DFT results

Q: What does rVV10 give for MnFeS2 (P-4m2) (remark: doubtful: the average over energy may be far from the value at the Fermi level itself, and can even change the other way)?
A: The N(E) within ~0.2 eV of E$_{F}$ is 0.642 states/eV per atom.

Task: estimate the r2SCAN+rVV10 result for MgPtAl intermetallic (Pnma).
Answer: N(E) within ~0.4 eV of E$_{F}$ 0.327 states/eV per atom

Q: What does PBEsol give for barium indium germanide (Ba$_{3}$In$_{2}$Ge$_{4}$) (C2/m) (remark: without LO-TO splitting)?
A: The maximum zone-center phonon frequency (no LO-TO splitting) is 195 1/cm.

Task: estimate the mBJ result for HfZrSn2S8 (C2/m).
Answer: harmonic mean of the directional hole effective masses 0.928 m_e

Q: What does PBEsol+U give for a neutral copper interstitial (Cu$_\text{i}$) in CrBaSeO$_{6}$ (C2) (27-atom cell) (remark: doubtful)?
A: The calculated widest gap in the density of states around E$_{F}$ is 0.828 eV and the calculated occupied-unoccupied gap is 0.828 eV.

Task: estimate the B3PW91 result for a gold substitutional on indium (Au$_\text{In}$) in TlSe-type In$_{0.5}$Ga$_{0.5}$Te (I4/mcm) (25% Au).
Answer: calculated widest gap in the density of states around E$_{F}$ 0.644 eV and calculated occupied-unoccupied gap 0.644 eV

Q: What does PBEsol give for a neutral Ag-on-Ga antisite in Ag2InGaTe4 (I-42m) (32-atom cell, from the pure elements)?
A: The energy of formation is 1.2 eV.

Task: estimate the LDA result for MnAu6Ag2 (C2/m).
Answer: magnetization M 0.5 μ_B/atom